unsupported 6-cation-layer (010) slab cleaved from ferroelectric o-ZrO₂ (Pca21), c is the polar axis, 2×1 in-plane supercell, bare, 1 Si on Zr sites per 54 Å² cell, in the film's middle layers | one-shot HSE06 on r²SCAN+rVV10 orbitals and geometries (remark: not checked against measurements; the k-mesh can miss a band edge) | ionisation potential referenced to the higher of the two faces' vacuum levels: 8.81 eV | ionisation energy on the lower-vacuum-level side: 8.72 eV | electron affinity χ on the side with the higher vacuum level: 3.86 eV | electron affinity (E_vac − E_C), lower-E_vac surface: 3.77 eV | calculated band gap (counting any surface states): 4.95 eV
4H-SiC in No. 186, Be–O defect pair (Be_{Si}–Oᵢ), 4H polytype, charge -1, Cs symmetry, local vibrational mode: the 3rd highest of 4, in a phonon gap | HSE06 at r²SCAN's lattice (remark: its lab check passed, but had no case like this) | harmonic vibrational frequency: 715 cm-1
the gas-phase protolysis GeH(NH2)3 + NH3 → Ge(NH2)4 + H2 | ωB97M-V//ωB97X-D3(BJ) | Δ_rH(298 K): -18.4 kJ mol⁻¹ | Gibbs free energy change for the reaction at 100 °C and 1 bar: -1.8 kJ mol⁻¹ | Gibbs free energy change for the reaction at 200 °C and 1 bar: 2.0 kJ mol⁻¹ | Gibbs free energy change for the reaction at 300 °C and 1 bar: 5.4 kJ mol⁻¹ | Gibbs free energy change for the reaction at 400 °C and 1 bar: 8.4 kJ mol⁻¹
OH⁻-induced splitting of SiF₃-NHBH₂ (SiBN model cluster) at its Si–N bond under aqueous conditions, 3 added explicit waters, c(etchant) = 1 mol/L, along the associative path | LC-ωPBE-D3(BJ)/SMD//B3LYP-D4 (remark: this method missed its lab check; ωB97M-V's Si-N barriers are far below those from measured etch rates) | largest free energy barrier at 25 °C measured from the reactants or any preceding minimum: 93.6 kJ mol⁻¹ | common logarithm of the transition-state theory (TST) rate per bond per second in 1 molar etchant at 25 °C: -3.6
alpha-quartz GeO₂, F–Si defect pair (F_{O}–Si_{Ge}), charge 0, spin 1/2, about C1 symmetry, nucleus: O with 1 Si at 1.62 Å and 1 Ge at 1.75 Å, 3.49 Å from the atom with the most spin | r²SCAN on HSE06 geometries (remark: this charge is never the stable one) | electric quadrupole interaction constant eQV_zz/h of O-17: -6.51 MHz | atomic spin population (Voronoi partitioning): 0.009 electrons
a-In–Ga–Zn–O with cation ratio In:Ga:Zn = 2:1:2, In atom (with a share of the trapped electrons; neighbours O at 2.09, 2.16 and 2.19 Å; nearest metal Zn at 2.71 Å; 2.82 Å from the defect) at an O vacancy holding one H (charge -1; as H on metal; the missing O was bonded to 1 Ga and 3 Zn; nearest metals Zn at 1.7 Å, Ga at 2.1 Å, Zn at 2.5 Å, Zn at 2.8 Å and In at 2.8 Å) | HSE06 on r²SCAN geometries (remark: such values missed their lab check, which had only other elements; a learned potential made the glass; it may ionize in a larger cell; metals trap two of the electrons, and in HSE06 such forms are almost never as stable as charge +1) | QCC C_Q for In-115: 299 MHz | asymmetry parameter η of the electric field gradient tensor: 0.03
TiBr₄* → TiBr₃* + Br* on Si-terminated C54-TiSi₂(111) with 5.9 I/nm² preadsorbed, slab cell with a surface area of 1.36 nm² | harmonic transition-state theory on optB88-vdW//rev-vdW-DF2 (remark: the same calculation in rev-vdW-DF2 missed its lab check on clean surfaces' barriers; the layer has a lower arrangement that the search missed; the layer rearranges into a higher form than its reference, and a lower one may exist; any barrier to entering the layer is left out; only an estimate, as no saddle converged; may be too fast, as any rise to the separated fragments isn't counted) | common logarithm of the reaction probability per surface collision from the gas phase at 300 °C, layer blocking not included: -1.6
(001)-oriented SrRuO₃/P4mm-PbTiO₃/SrRuO₃ heterostructure with SrO-terminated electrodes under short-circuit boundary conditions, 17 cation planes thick, TiO₂-terminated, cubic perovskite SrRuO₃ electrodes strained to the film, abrupt single-domain model, with Nb replacing all outermost cations at the top interface, P pointing away from the top interface | r²SCAN+rVV10 (remark: not checked against measurements; sensitive to the k-mesh; carriers spilled into the film in r2SCAN+rVV10, so barriers and fields reflect a pinned band edge, not the interface; electrons in the film probably pin an interface's barrier; sensitive to spin in the reference capacitor; a band edge is near the Fermi level in r2SCAN+rVV10, so carriers may spill into the film in the reference capacitor) | n-type Schottky barrier shift at the top interface with respect to the stoichiometric case: -1.23 eV